the gas-phase protolysis Ta(CH3)Cl4 + HCl → TaCl5 + CH4 by ωB97M-V//ωB97X-D3(BJ) (remark: this method missed its lab check on transition metals' reaction enthalpies) -> ΔH of reaction at 298 K -126.6 kJ mol⁻¹, ΔG_r at 1 bar and 100 °C -118.7 kJ mol⁻¹, ΔG_r at 1 bar and 200 °C -116.5 kJ mol⁻¹, ΔG_r at 1 bar and 300 °C -114.1 kJ mol⁻¹, ΔG_r at 1 bar and 400 °C -111.5 kJ mol⁻¹